DFT results

Within SCAN0, Y2CaO4 (space group Fd-3m, #227) is found to have a calculated energy band gap of 6.80 eV.
Within PBEsol, the (100) Ga5NPAs3 surface (space group Imm2, #44) (7.6 Å slab) is found to have a calculated energy band gap of 0.19 eV.
As2SSe2 (space group P-1, #2) was studied in rVV10, where its unit-cell edge length a equals 3.526 Å, its cell length b equals 8.774 Å and its c-axis length equals 9.429 Å.
the (110) ThPo2Br2 surface (space group C2/m, #12) (11.8 Å slab) was studied in PBEsol, where its electron work function equals 5.13 eV.